Computed values

When an O atom (bonded to 2 In, 1 Ga and 1 Zn; 3.10 Å from the defect) at an O vacancy (charge 0; the missing O was bonded to 2 In and 1 Zn; nearest metals Zn at 1.6 Å, In at 1.9 Å, In at 2.5 Å, Ga at 3.0 Å and Ga at 3.5 Å) in InGaZnO4 in a low-density amorphous state at 4.75 g/cm³ is calculated with r²SCAN (remark: such values missed their lab check; a learned potential made the glass), the ¹⁷O QCC (C_Q) is -2.32 MHz and the quadrupole asymmetry parameter η is 0.67.